Simulation summary

TiSiO4 in F-43m, sheared by +2.4% between the [110] and [001] axes by DFT (PBE) → mean NN distance 1.660 Å, minimum distance from Si to its nearest neighbors 1.632 Å, d_max from Si to its first coordination shell 1.633 Å
rhombohedral LiNbO3 in R3c, under biaxial strain of +2.4% in the (11-20) plane, other dimensions fixed by DFT (PBE) → mean NN distance 1.930 Å, minimum distance from O to its nearest neighbors 1.873 Å, d_max from O to its first coordination shell 2.299 Å
indium gallium arsenide In2Ga5As7 in P1, under biaxial strain of +2.4% in the (100) plane, other dimensions fixed by DFT (r2SCAN) → mean NN distance 2.507 Å, minimum distance from As to its nearest neighbors 2.461 Å, d_max from As to its first coordination shell 2.670 Å
Ga4S3Te3 in C2/m, on the lattice of As4S3Te3 by r2SCAN+rVV10 → mean NN distance 2.501 Å, average first-shell bond length around the Ga site 2.602 Å